Computed values

HSE06 predicts that the complex formed by an Al-for-Zr substitution and a Si-for-Zr substitution in baddeleyite (zirconia) (charge 0, spin 1/2, about C1 symmetry, nucleus: O with 1 Si at 1.66 Å and 2 Zr at 2.21 to 2.78 Å, 2.12 Å from the atom with the most spin) (remark: a lower, rearranged state exists) has a ¹⁷O A_iso of -73.5 MHz, a ¹⁷O dipolar hyperfine coupling T (A∥ = a_iso + 2T) of -62.6 MHz, an e²qQ/h for ¹⁷O of 5.72 MHz, an EFG asymmetry (V_xx − V_yy)/V_zz of 0.43, a N↑ − N↓ in the atom's Voronoi cell of 0.374 electrons and an atomic s spin population ρ_s (PAW sphere) of 0.011 electrons. PBEsol + Landauer transport gives Sc at the Σ17 (530)[001] symmetric tilt grain boundary in bcc Mo (substituting for Mo, 3.46 solute atoms per nm²) (remark: the same calculation in r2SCAN missed its lab check on pure metals' clean boundaries; may not be converged) a RA_doped − RA_clean of 0.068 fΩ m², a specific resistance (resistance × area) of 0.879 fΩ m², a R̄ of 52.1 % and a Landauer conductance per unit area of 0.5929 ×10¹⁵ S/m². B3LYP-D4/C-PCM gives the first transition state in the aqueous oxidation of the Ge-Ge bond of Ge(OGeH3)(GeH3)2-GeH3 (a cluster model of germanium under its native oxide) by peracetic acid (3 further explicit waters, etchant at 1 mol/L, multistep oxidation; at this point: Ge-O forms) a Ge(central)–Ge(leaving) bond length of 2.438 Å, a magnitude of the imaginary wavenumber of 45 cm-1, a length of the forming Ge–O bond of 3.060 Å and a ∠(incoming group···central atom–leaving group) of 64 deg. RPBE-D3//r²SCAN+rVV10 predicts that GaEt3 adsorbed on amorphous HfO2 with 6.7 F per nm² (adsorbed without dissociation, 0.84/nm²) (remark: not checked against measurements; one small patch, and a learned potential made the glass; the surface is metastable, as it has a lower form) has an E_slab+ads − E_slab − E_ads,free of -1.15 eV.